Task: estimate the DFT-LDA result for the BaGaAlTe4 (100) surface (P4/nbm) (12.6 Å thick layer).
Answer: E_vac − E_CBM 4.14 eV